1. BaGeS3 [P21/c], (100) surface, ending in S over Ba, from the bulk band edges: HSE06 electron affinity 2.60 eV
2. PtY4S2 (001) surface [Cmcm], terminated by a half-occupied layer of Y, with YPt beneath: r2SCAN workfunction 3.13 eV
3. SrFe3O(PO4)3 [P21/m], (001) surface, ending in O over O and P, from the bulk band edges: r²SCAN+U E_vac − E_VBM 7.86 eV
4. hexagonal La2O3 [P-3m1], Si on La's site next to a vacancy of La: PBE0 (remark: the host may rearrange around Si_La–v_La(-4); Si_La–v_La(-4) may not be converged; Si_La–v_La can rearrange into a lower defect) (-2/-4) defect level above the top of the valence band 5.27 eV
5. antiperovskite RhMn3N, neutral point defect V_Mn, Mn-rich: r2SCAN formation enthalpy 1.66 eV
6. Ba4HfRu3O12 [R-3m], (10-11) surface, ending in half a plane of Hf over Ba, from the bulk band edges: r2SCAN electron affinity 3.30 eV
7. Ca2ZnO3 [Cmc21], interstitial Zn, in the growth that favours it most: r²SCAN with HSE06 band edges (remark: further charges may be stable) formation energy E_f of the defect with charge +2 for a Fermi level at the top of the valence band -2.54 eV, formation energy E_f of the defect with charge +1 for a Fermi level at the top of the valence band 0.28 eV, formation energy E_f of the defect with charge 0 for a Fermi level at the top of the valence band 3.37 eV
8. MoSe1.857O0.143 [R3m], randomly substituted solid solution: r²SCAN+rVV10 avg. NN spacing (Mo–Se) 2.53 Å, avg. NN spacing (Mo–O) 2.06 Å
9. rock-salt lead(II) telluride, interstitial lead (Pb_i) diffusion, ion charge: 2, path: the easiest: r²SCAN+rVV10 on a learned potential's paths diffusion energy barrier 0.58 eV
10. MgZn7Se8 [F-43m], Zn on Se's site, site 16e at 0.63 0.63 0.63: DD-RSH-CAM (+2/+1) defect level above the top of the valence band 2.00 eV, (+2/+1) defect level below the bottom of the conduction band 1.16 eV, (+1/0) defect level above the top of the valence band 2.23 eV, donor ionization energy (+1/0) 0.94 eV, acceptor ionization energy (0/-1) 2.88 eV, (0/-1) defect level below the bottom of the conduction band 0.28 eV
11. LiMg2RuH7 [P63/mmc], Mg on Li's site, in equilibrium with the phases into which the crystal would decompose: r²SCAN with HSE06 band edges formation energy E_f of the defect with charge +1 for a Fermi level at the top of the valence band -3.14 eV, formation energy E_f of the defect with charge 0 for a Fermi level at the top of the valence band 1.36 eV
12. Zr4N3 [C2/m], (001) surface, ending in Zr over N, Zr and N: r2SCAN change in distance of the outermost Zr atoms from the slab midplane on relaxation -0.15 Å
13. polar orthorhombic hafnium dioxide, interstitial cobalt (Co_i) diffusion, neutral, unpaired electrons: 1: CCSD(T) embedded in RPA+ (remark: The program warned of embedding_open_shell_cut; this method missed its lab check) migration energy along the [0 0 1] direction 1.58 eV
14. Ga2ZnSiAs4 [I-42m], point defect V_As: r²SCAN with HSE06 band edges emission linewidth at 300 K for electron capture by the 0 charge state 0.32 eV
15. devitrite (Ca3Na2Si6O16), point defect Si_i, in the growth that favours it most: r²SCAN with HSE06 band edges formation energy E_f of the defect with charge +4 for a Fermi level at the top of the valence band -10.55 eV, formation energy E_f of the defect with charge +3 for a Fermi level at the top of the valence band -6.95 eV, formation energy E_f of the defect with charge +2 for a Fermi level at the top of the valence band -4.98 eV, formation energy E_f of the defect with charge +1 for a Fermi level at the top of the valence band -0.40 eV, formation energy E_f of the defect with charge -1 for a Fermi level at the top of the valence band 8.43 eV, formation energy E_f of the defect with charge -2 for a Fermi level at the top of the valence band 13.73 eV
16. AgC2O2 [P21/c]: r²SCAN+rVV10 formation energy -0.40 eV atom⁻¹